Simulation summary

compound, space group, theory, remark, result
ZrPdAgSn, F-43m, HSE12s, -, elastic constant C44 66.76 GPa; Poisson's ratio (Hill average) 0.413
NiAg3, P4/mmm, hybrid DFT (HSE06), -, elastic constant C13 101.0 GPa; elastic constant C33 116.5 GPa; elastic constant C44 58.40 GPa; Poisson's ratio (Hill average) 0.367; longitudinal speed of sound in a polycrystal 3.813 km/s; transverse speed of sound in a polycrystal 1.747 km/s
Ga3AlBAs5, Imm2, DFT (r2SCAN), -, hole mass (harmonic mean over directions) 0.166 m_e; shear modulus (Hill average) 53.03 GPa; Young's modulus (Hill average) 130.7 GPa; Poisson's ratio (Hill average) 0.233; Vickers hardness (empirical estimate) 8.008 GPa
YTi2N3, I4/mmm, DFT-PBEsol, without LO-TO splitting, highest zone-center phonon 606 cm⁻¹